Simulation summary

According to r2SCAN+rVV10, KLuCdPo3 (No. 63) has a largest principal effective mass of holes of 1.49 m_0, an energy separation to the next band at the valence band maximum of 0.20 eV, a smallest vertical gap to the next band up among states near the conduction band edge of 0.31 eV and a smallest energy separation to the next band among states near the valence band maximum of 0.08 eV. At the r2SCAN+rVV10 level, β-tricadmium tellurate shows a largest principal effective mass of holes of 3.55 m_0, an energy separation to the next band at the valence band maximum of 0.17 eV, a smallest vertical gap to the next band up among states near the conduction band edge of 3.23 eV, a smallest energy separation to the next band among states near the valence band maximum of 0.00 eV, an abs(E_c↑ − E_c↓) of 0.00 eV and an energy separation between the VBM and the opposite-spin valence band edge of 0.00 eV. According to DFT (r2SCAN), rhombohedral lanthanum gallium oxide has a largest principal effective mass of holes of 2.20 m_0, an energy separation to the next band at the valence band maximum of 0.72 eV, a smallest vertical gap to the next band up among states near the conduction band edge of 0.40 eV and a smallest energy separation to the next band among states near the valence band maximum of 0.16 eV. At the DFT (r2SCAN) level, Ac3GaO6 (No. 14) shows a largest principal effective mass of holes of 8.84 m_0, an energy separation to the next band at the valence band maximum of 0.00 eV, a smallest vertical gap to the next band up among states near the conduction band edge of 0.42 eV, a smallest energy separation to the next band among states near the valence band maximum of 0.00 eV, an abs(E_c↑ − E_c↓) of 0.00 eV and an energy separation between the VBM and the opposite-spin valence band edge of 0.00 eV.